We ran HSE06 hybrid DFT on Cd3IrO6 (#206) and found that its volume is 13.2 Å³ per atom. We ran r2SCAN meta-GGA on V2AsSe (#187) and found that its volume is 17.6 Å³ per atom. When VMnH4 (#166) is calculated with r2SCAN meta-GGA, the formation energy is -0.16 eV per atom. We ran spin-polarised G0W0@HSE06 on ZnGaMoO4 (#160) (start: HSE06) and found that its margin from the conduction edge up to the lowest empty d level by G0W0 from HSE06 is 1.81 eV. When Ru7C (#166) (no spin) is calculated with r2SCAN meta-GGA, the calculated band gap is 0.00 eV. When AuZn2Bi (P4/nmm) is calculated with r2SCAN+rVV10, the magnetic moment is 0.00 μB per atom. We ran r2SCAN meta-GGA on a Ta13Ir12Cu2(001) slab (#139) and found that its work function is 3.95 eV. When VPd6Ag (#225) is calculated with r2SCAN meta-GGA, the volume is 15.1 Å³ per atom. We ran r2SCAN+rVV10 on MgGa2TiO6 (#13) and found that its volume is 10.4 Å³ per atom. We ran r2SCANh on Y3ThH6 (#166) and found that its calculated band gap is 0.00 eV. When Ag2AlO(BO3) (P21/c) is calculated with r2SCAN meta-GGA, the volume is 13.1 Å³ per atom. When ZrRuF8 (#14) is calculated with r2SCAN+rVV10, the largest atomic moment is 1.07 μB, the magnetisation is 0.00 T and the lead of parallel spins over the best other order is -22 meV per magnetic atom. We ran DFT (PBEsol) on MgScV2MoN5 (#186) and found that its magnetic moment is 0.00 μB per atom. We ran r2SCAN meta-GGA on ScPtSi (#189) and found that its volume is 16.2 Å³ per atom. We ran r2SCAN+rVV10 on AgAuIn2Te4 (#111) and found that its density is 6.47 g/cm³ and its cohesive energy is 3.08 eV/atom. When CoNi2Zn2P2S2 (#166) is calculated with r2SCAN+rVV10, the volume is 15.1 Å³ per atom.